TPSS predicts that Ir2PtAl3 (space group #123) (on the lattice of Co2PtAl3) has a calculated bandgap energy of 0.00 eV.

GFN1-xTB (tight binding) gives AgCl3 (space group #166) a calculated bandgap energy of 1.74 eV.